Calculated properties

Ru growth on Ru(0001) by thermal ALD, half-cycle A: RuOF4, half-cycle B: (CH3)2NNH2, doses: 10 Pa for 2 s then 100 Pa for 10 s, with 5 s purges | a mean-field microkinetic model on RPBE//rev-vdW-DF2 (worse than guessing on published processes) (remark: this model missed its lab check; no growth of Ru, with solid RuO2 favoured; that may be false, as this functional puts deposition too far uphill) | net number of Ru atoms deposited per unit area per cycle at 100 °C 0.00 atoms/nm² | net number of Ru atoms deposited per unit area per cycle at 200 °C 0.00 atoms/nm² | net number of Ru atoms deposited per unit area per cycle at 300 °C 0.00 atoms/nm²